Calculated properties

| compound | symmetry | system | method | remark | formation energy [eV] |
|---|---|---|---|---|---|
| CsMg2Cd2As3 | P4mm | neutral Cs vacancy, 32-atom simulation cell, with respect to the elemental phases | AM05 | doubtful: it includes the strain energy of another functional's geometry | 3.0 |
| LaAu2AgAl2 | P-3m1 | neutral interstitial C atom, 24-atom simulation cell, with respect to the elemental phases | r²SCAN | - | 1.4 |
| Sc3In3Ga2N8 | C2/m | neutral N vacancy (site 1 of 5), 48-atom cell, from the pure elements | MACE-MPA-0 (machine-learned potential) | - | 1.4 |
| Ba2F2BrI | P4mm | neutral Br vacancy, 24-atom simulation cell, with respect to the elemental phases | HSE06 | doubtful: it includes the strain energy of another functional's geometry | 4.3 |
| Ba2Ag4InSn3 | P-4m2 | neutral In-on-Ba antisite, 30-atom cell, from the pure elements | PBEsol | - | 2.8 |
| PbSnTe2 | Pmma | neutral antisite Sn on the Pb sublattice, 32-atom simulation cell, with respect to the elemental phases | AM05 | doubtful: it includes the strain energy of another functional's geometry | 0.3 |
| Na2AgP | Cmcm | neutral native Ag interstitial, 32-atom simulation cell, with respect to the elemental phases | SevenNet-0 (machine-learned potential) | - | 1.0 |
| In8PAs3Sb4 | Pm | neutral As vacancy (site 3 of 3), 32-atom cell, from the pure elements | r²SCAN | - | 2.7 |
| RbAuCdS2 | Pcca | neutral antisite Au on the Cd sublattice, 40-atom simulation cell, with respect to the elemental phases | AM05 | doubtful: it includes the strain energy of another functional's geometry | 2.1 |
| In3Sn | Pm-3m | neutral In vacancy, 32-atom cell, In-rich growth conditions | PBEsol | doubtful | 0.3 |
| ScCu5Ga7 | C2 | neutral Ga vacancy (next to 6 Cu, 7 Ga and 1 Sc), 26-atom simulation cell, with respect to the elemental phases | PBEsol | - | 1.4 |
| LaYSc6 | P-6m2 | neutral native Y interstitial, 24-atom simulation cell, with respect to the elemental phases | r²SCAN | - | 1.3 |
| Sn2Ge3 | I41 | neutral Ge-on-Sn antisite, 30-atom cell, Sn-rich | HSE06 | doubtful: it includes the strain energy of another functional's geometry | -0.1 |
| Ta3NbC2N2 | P3m1 | neutral antisite C on the N sublattice (next to 4 Ta), 32-atom simulation cell, with respect to the elemental phases | MACE-MPA-0 (machine-learned potential) | doubtful: it relaxed to a cell whose proportions differ from the given one's by over 8% | 1.1 |
| LaZn2GaGe | P4/nmm | neutral Ga vacancy, 40-atom simulation cell, with respect to the elemental phases | r²SCAN | - | 1.3 |
| SnSi3 | Cm | neutral Sn vacancy, 40-atom cell, Sn-rich growth conditions | r²SCAN | - | 2.3 |
| InAl5As6 | R3 | neutral native In interstitial, 24-atom simulation cell, with respect to the elemental phases | PBEsol+D3 | doubtful: it includes the strain energy of another functional's geometry | 3.1 |
| ZrPd9Sb2 | P4/mmm | neutral antisite Zr on the Sb sublattice, 24-atom simulation cell, with respect to the elemental phases | SOGGA11 | - | -1.7 |
| Ge5Te6 | C2/m | neutral Ge vacancy (site 1 of 3), 33-atom cell, Ge-rich growth conditions | PET-MAD-S 1.6 (machine-learned potential) | doubtful: it includes the strain energy of another functional's geometry | 1.2 |
| SrCuTeO6 | P312 | neutral O vacancy, 27-atom simulation cell, with respect to the elemental phases | SevenNet-l3i5 (machine-learned potential) | - | 0.4 |
| Y4CoGa3 | Pmm2 | neutral Ga vacancy (site 1 of 3), 32-atom cell, from the pure elements | PBEsol | - | 2.1 |
| ScSbO4 | I41md | neutral Sb vacancy, 24-atom simulation cell, with respect to the elemental phases | vdW-DF-cx | doubtful: it includes the strain energy of another functional's geometry | 11.8 |
| CuFeCo4Se8 | I-4m2 | neutral antisite Fe on the Co sublattice, 28-atom simulation cell, with respect to the elemental phases | r2SCAN+rVV10 | not the ground state; doubtful: it includes the strain energy of another functional's geometry | 0.4 |
| Y2MnS4 | Cmc21 | neutral Y vacancy (7-fold site), 28-atom simulation cell, with respect to the elemental phases | HSE06 | not the ground state; doubtful: it includes the strain energy of another functional's geometry | 8.9 |
| Zn7S4Te3 | R3m | neutral interstitial Cu atom, 42-atom simulation cell, with respect to the elemental phases | MACE-MPA-0 (machine-learned potential) | - | 1.2 |
| TaNbW2C3 | R3m | neutral antisite W on the Nb sublattice, 28-atom simulation cell, with respect to the elemental phases | PBEsol | - | 0.9 |
| Ga8TeSe6S | P3m1 | neutral Ga vacancy (site 2 of 8), 48-atom simulation cell, with respect to the elemental phases | r2SCAN+D3(BJ)-ATM | doubtful: it includes the strain energy of another functional's geometry | 2.5 |
| SrCaMgPAs | Cmc21 | neutral Sr vacancy, 60-atom simulation cell, with respect to the elemental phases | LDA | doubtful: it includes the strain energy of another functional's geometry | 5.2 |
| AlPSSe3 | P1 | neutral antisite Se on the S sublattice, 36-atom simulation cell, with respect to the elemental phases | PBEsol | - | 0.3 |
| Ba3FeSb2O6 | P-3m1 | neutral Sb vacancy, 36-atom cell, from the pure elements | HSE06 | not the ground state; doubtful: it includes the strain energy of another functional's geometry | 0.1 |
| Ni (nickel) | R-3m | neutral vacancy (site 1 of 2), 27-atom simulation cell, with respect to the elemental phases | r²SCAN | - | 1.4 |
| In5Ga3P6As2 | Pm | neutral P vacancy (site 1 of 6), 32-atom cell, from the pure elements | LDA | doubtful: it includes the strain energy of another functional's geometry | 2.3 |